Simulation summary

With HSE06 on r²SCAN geometries, we obtain for an In atom (bonded to 4 O; to 5 O without the defect; 2.52 Å from the defect) at an O vacancy (charge +2; the missing O was bonded to 3 In and 1 Ga; nearest metals Ga at 2.1 Å, In at 2.3 Å, In at 2.4 Å, In at 2.5 Å and Zn at 3.1 Å) in InGaZnO₄ in the amorphous phase (remark: such values missed their lab check, which had only other elements; a learned potential made the glass; includes a lasting rearrangement of the glass) a quadrupole coupling C_Q of ¹¹⁵In of 320 MHz.